r2SCAN+rVV10 run on lead hydroxide bromide [C2/m] finished: highest Γ-point phonon frequency without LO–TO splitting = 3712 cm-1, wavenumber of the most intense Raman band in the 120–400 cm⁻¹ region = 327 cm-1, Raman scattering efficiency of the strongest peak in the 120–400 cm⁻¹ range = 104.8 10⁻⁹ per cm and steradian, peak area of the strongest Raman mode in the 120–400 cm⁻¹ region normalized to the area of the entire spectrum = 4 %, total Raman scattering efficiency in the 120–400 cm⁻¹ range (excluding LO modes) = 190.7 10⁻⁹ per cm and steradian